Within GGA-PBEsol, Hf1 Ni2 Si2(100) (No. 129) (3.7 Å film) is found to have a work function of 4.49 eV.

Within HSE06, Co1 Ge2 Ir1(110) (No. 225) (4.2 Å film) is found to have a work function of 4.71 eV.

Pd5 Se1(010) (No. 12) (10.8 Å film) was studied in HISS, where its work function equals 5.18 eV.

A (010) film of Au2Ag6Sb (about 13 Å thick (on the ordered crystal's own axes), with Cd for the outermost Ag) was studied in GGA-PBEsol, where its work function equals 4.07 eV.